When cubic CsO4Cl (+2.4% (001) biaxial strain) is calculated with PBE (remark: without LO-TO splitting), the highest-frequency Γ mode without LO–TO splitting is 1012 cm^-1.
When rock-salt ScSb is calculated with LDA (remark: without LO-TO splitting), the highest-frequency Γ mode without LO–TO splitting is 228 cm^-1.
When Al2GaSb2As (P3m1) (+3% (10-10) biaxial strain) is calculated with PBEsol+D3(BJ) (remark: without LO-TO splitting), the highest-frequency Γ mode without LO–TO splitting is 343 cm^-1.
When Ta2O5 (tantalum oxide) (Cmmm) (initial space group P2/m) is calculated with r2SCAN (remark: without LO-TO splitting), the highest-frequency Γ mode without LO–TO splitting is 858 cm^-1.